Simulation summary

TiP$_{2}$O$_{6}$F$_{2}$ (No. 147) by mBEEF -> calculated band-gap energy 3.6 eV